thermal ALD of TiSi2 on Si-terminated C49-TiSi2(021) (axes a < c < b) from Ti(N(CH3)2)3Cp, then Si2Cl6, then H2, doses: 10 Pa for 2 s then 100 Pa for 10 s then 100 Pa for 10 s, with 5 s purges; a mean-field microkinetic model on optB88-vdW//rev-vdW-DF2 (worse than guessing on published processes) (remark: this model missed its lab check; the model has no sink for the precursor's carbon, so any that stays limits growth; no growth of TiSi2, with solid TiN favoured; that may be false, as this functional puts deposition too far uphill); net areal density of Si atoms added per cycle at 100 °C: 0.00 atoms/nm²; net areal density of Ti atoms added per cycle at 100 °C: 0.00 atoms/nm²; net areal density of Si atoms added per cycle at 200 °C: 0.00 atoms/nm²; net areal density of Ti atoms added per cycle at 200 °C: 0.00 atoms/nm²; net areal density of Si atoms added per cycle at 300 °C: 0.00 atoms/nm²; net areal density of Ti atoms added per cycle at 300 °C: 0.00 atoms/nm²
methyl-terminated OSG (SiCOH) with Me/Si ≈ 0.33 (Si<sub>30</sub>C<sub>10</sub>O<sub>55</sub>H<sub>30</sub> cell), reaction Si-CH3 + H2S → Si-SH + CH4 of one molecule with one Si-CH3 bond, at one 1.84 Å bond picked for a low product, with the attacked Si bonded to 3 O and 1 C, and the leaving C to 3 H and 1 Si at angles of 110°, 111° and 112° to the bond, at the transition state; r²SCAN+rVV10 (remark: the glass is a bond-switching model); imaginary vibrational frequency with the remaining glass atoms frozen: 628 cm⁻¹; distance between the attacked Si and the leaving C: 2.12 Å; distance from the molecule-derived S to the attacked Si site: 2.53 Å; distance between the S of the molecule and the transferred H: 1.82 Å; C(leaving)–H(transferred) distance: 1.27 Å
tetragonal (P4mm) PbTiO<sub>3</sub>(001) sandwiched between short-circuited Cu(001) electrodes, 17 cation planes, TiO<sub>2</sub>-terminated, fcc Cu strained to the film, abrupt single-domain model, planes counted from the interface the polarization points away from; r²SCAN+rVV10 (remark: not checked against measurements; the electrode is strained by up to 8.7%); DOS at the Fermi level in cation layer 1: 0.053 per eV per cation; DOS at the Fermi level in cation layer 2: 0.0094 per eV per cation; DOS at the Fermi level in cation layer 3: 0.0052 per eV per cation; DOS at the Fermi level in cation layer 4: 0.00032 per eV per cation; DOS at the Fermi level in cation layer 5: 0.00021 per eV per cation; DOS at the Fermi level in cation layer 6: 4.1e-05 per eV per cation
Al<sub>2</sub>O<sub>3</sub>/In<sub>0.5</sub>Ga<sub>0.5</sub>As(110) interface with a nearby arsenic vacancy, 0.6 Å into the In0.5Ga0.5As from interface 1, the upper (110) face of In0.5Ga0.5As against Al2O3, at a site bonded to 1 Al + 2 Ga + 1 In; TASK (remark: one site in one model; shallow levels aren't counted; includes a wider rearrangement of the stack); thermodynamically stable charge state for E<sub>F</sub> at the In<sub>0.5</sub>Ga<sub>0.5</sub>As valence band maximum: 1 e; most stable defect charge when the Fermi energy is at the bottom of the In<sub>0.5</sub>Ga<sub>0.5</sub>As conduction band: -1 e
4H-SiC(0001):OH, with a 1:1 ratio of OH to top-layer Si atoms, ordered monolayer of the aminosilane C11H19NSi (O-H* + R-SiMe2(NMe2) → O-SiMe2R* + HNMe2, R = benzyl); rev-vdW-DF2 (remark: this kind of calculation missed its lab check; on the hexagonally stacked one of this polytype's two terraces); packing density with the lowest energy per molecule among 2.04, 2.44 and 3.05: 2.04 molecules/nm²
bixbyite indium oxide, F interstitial, charge state 0, C1 symmetry; RPBE at r²SCAN's lattice; average distance between the defect F atom and 2 neighboring In atoms: 2.170 Å
the reaction NiCp(NO)* → Ni(NO)* + (Cp)* on Ni/Si-terminated NiSi(111) precovered with 7.8 Ni per nm², 1.16 nm² cell; optB88-vdW//rev-vdW-DF2 (remark: the same calculation in rev-vdW-DF2 missed its lab check on clean surfaces' barriers); reaction barrier measured from the adsorbed reactant: 0.47 eV; TS energy vs. gas-phase reactant: -2.74 eV
a bilayer of α-In2Se3-type Ga2S3 (fourfold side down) sliding from AbBcA BaAcB to AbBcA CbBaC stacking, sites lettered from the bottom, anions in capitals; rev-vdW-DF2 (remark: not checked against measurements); peak interlayer shear stress (out of AbBcA BaAcB stacking): 315 MPa